Simulation summary

| compound | symmetry | system | functional | remark | m$_h$* (harmonic average over directions) [m0] |
|---|---|---|---|---|---|
| PbZnSe$_2$ | Cm | - | r2SCAN+rVV10 | - | 0.328 |
| CdHgPBr | Pmm2 | pressure: 2 GPa | PBEsol | doubtful | 0.438 |
| monoclinic HfO$_2$ | - | +3% biaxial strain parallel to (001) | vdW-DF-cx | doubtful | 2.422 |
| ordered Sn$_{0.75}$Si$_{0.25}$O$_2$ | Immm | - | r2SCAN | - | 1.410 |